Computed values

Compound, System, Theory, Remark, Net Ru growth per cycle (400 °C) [atoms/nm²]
"Ru growth on Ru(0001) by thermal ALD, half-cycle A: Ru3(CO)12, half-cycle B: HCHO", "doses: 10 Pa for 2 s then 100 Pa for 10 s, with 5 s purges", a mean-field microkinetic model on RPBE//rev-vdW-DF2 (worse than guessing on published processes), "this model missed its lab check; the model has no sink for the precursor's carbon, so any that stays limits growth; unlimited, CVD-like growth from an endless supply of gas, with solid C favoured; not yet steady", 120000